First-principles data

Task: estimate the RPBE on r2SCAN+rVV10 geometries result for a wurtzite-phase Al0.67Sc0.33N (0001) layer between two grounded Ti-terminated TiN (111) contacts (8 cation planes thick, ordered alloy with zigzag chains of the rarer cation, rock-salt TiN strained to fit the film, abrupt single-domain model, with 1/3 H added for each outermost cation at its top interface, polarized toward the top interface) (remark: not checked against measurements; the electrode is strained by up to 5.6%).
Answer: shift of the top interface's electron barrier from the stoichiometric interface's -0.28 eV

Q: What does PBEsol on r2SCAN+rVV10 geometries give for an orthorhombic (Pca2_1) ZrO2(001) ferroelectric capacitor with Mo(110) electrodes at zero bias (8 cation planes thick, bcc Mo strained to fit the film, abrupt single-domain model, polarization counted from cubic fluorite, with 1 O removed for each outermost cation at its top interface, polarized toward the top interface) (remark: not checked against measurements)?
A: The shift of the top interface's electron barrier from the stoichiometric interface's is -0.81 eV.

Task: estimate the LDA on r2SCAN+rVV10 geometries result for a shorted MIM capacitor with a wurtzite AlN(0001) dielectric and Pt(111) electrodes (8 cation planes thick, fcc Pt strained to fit the film, abrupt single-domain model, with 1 N removed and 1 O added for each outermost cation at its top interface, polarized away from the top interface) (remark: not checked against measurements; an electrode reconstructed; an electrode reconstructed in the reference capacitor).
Answer: shift of the top interface's electron barrier from the stoichiometric interface's -0.64 eV

Q: What does TASK on r2SCAN+rVV10 geometries give for a short-circuited TiN(111)/ZrO2(001)/TiN(111) capacitor with a polar Pca2_1 film and Ti-terminated electrodes (8 cation planes thick, rock-salt TiN strained to fit the film, abrupt single-domain model, polarization counted from cubic fluorite, with 1 O removed for each outermost cation at its top interface, polarized toward the top interface) (remark: not checked against measurements; a band edge is near the Fermi level in r2SCAN+rVV10, so carriers may spill into the film; electrons in the film probably pin an interface's barrier; the film became distorted at an interface; a band edge is near the Fermi level in r2SCAN+rVV10, so carriers may spill into the film in the reference capacitor; electrons in the film probably pin an interface's barrier in the reference capacitor)?
A: The shift of the top interface's electron barrier from the stoichiometric interface's is -0.20 eV.

Q: What does PBEsol on r2SCAN+rVV10 geometries give for a shorted capacitor of polar (Pca21) Hf0.5Zr0.5O2 (001) between RuAl(110) electrodes (8 cation planes thick, ordered alloy, CsCl-type RuAl strained to fit the film, abrupt single-domain model, polarization counted from cubic fluorite, with 1/2 F added for each outermost cation at its top interface, polarized toward the top interface) (remark: not checked against measurements)?
A: The shift of the top interface's electron barrier from the stoichiometric interface's is 0.44 eV.

Q: What does r2SCAN+rVV10 give for an orthorhombic (Pca2_1) HfO2(111) ferroelectric capacitor with Ru(0001) electrodes at zero bias (6 cation planes thick, hcp Ru strained to fit the film, abrupt single-domain model, polarization counted from cubic fluorite, with 1/2 O removed and 1/2 F added for each outermost cation at its top interface, polarized away from the top interface) (remark: not checked against measurements)?
A: The shift of the top interface's electron barrier from the stoichiometric interface's is -0.25 eV.

Q: What does r2SCAN+rVV10 give for a short-circuited TiN(111)/Hf0.5Zr0.5O2(001)/TiN(111) capacitor with a polar Pca2_1 film and Ti-terminated electrodes (8 cation layers thick, ordered alloy, rock-salt TiN strained to match the film, abrupt interfaces, single domain, polarization referenced to cubic fluorite, 1/2 extra N per outermost cation at the top interface, polarization pointing toward that interface) (remark: not checked against measurements; a band edge is near the Fermi level in r2SCAN+rVV10, so carriers may spill into the film; electrons in the film probably pin an interface's barrier; the reference film became distorted at an interface)?
A: The shift of the top interface's electron barrier from the stoichiometric interface's is -0.14 eV.

Q: What does PBEsol on r2SCAN+rVV10 geometries give for an orthorhombic (Pca2_1) Hf0.5Zr0.5O2(111) ferroelectric capacitor with Ru(0001) electrodes at zero bias (6 cation planes thick, ordered alloy, hcp Ru strained to fit the film, abrupt single-domain model, polarization counted from cubic fluorite, with Mo in place of all the outermost cations and 1 O added for each outermost cation at its top interface, polarized away from the top interface) (remark: not checked against measurements)?
A: The shift of the top interface's electron barrier from the stoichiometric interface's is 0.62 eV.

Q: What does r2SCAN+rVV10 give for a short-circuited RuO2(100)/Hf0.5Zr0.5O2(001)/RuO2(100) capacitor with a polar Pca2_1 film and O-terminated electrodes (8 cation planes thick, ordered alloy, rutile RuO2 strained to fit the film, abrupt single-domain model, polarization counted from cubic fluorite, with 1/2 O added for each outermost cation at its top interface, polarized away from the top interface) (remark: not checked against measurements; sensitive to spin; the film became distorted at an interface; sensitive to spin in the reference capacitor; the reference film became distorted at an interface)?
A: The shift of the top interface's electron barrier from the stoichiometric interface's is 0.39 eV.